Formula	Space group	Case	Theory	Remark	Result
3C-SiC	F-43m	B on C's site, 3C polytype, charge +1, spin 1, about C3v symmetry, nucleus: C with 4 Si at 1.86 to 1.89 Å, 3.17 Å from the atom with the most spin, mean of 3 alike	DD-PBE0 on HSE06 geometries	the ground state is unsure	A$_{iso}$(¹³C) 0.71 MHz; dipolar part of the ¹³C hyperfine interaction, (A∥ − A$_{iso}$)/2 1.79 MHz; Voronoi spin population of the atom 0.029 electrons
cubic diamond (C)	-	V$_{\mathrm{C}}$, charge +1, spin 1/2, about C2v symmetry, nucleus: C with 3 C at 1.48 to 1.50 Å, with the most spin, mean of 2 alike	r²SCAN on HSE06 geometries	in a test radical the isotropic part was over 25% off the all-electron value	A$_{iso}$(¹³C) 214 MHz; dipolar part of the ¹³C hyperfine interaction, (A∥ − A$_{iso}$)/2 56.7 MHz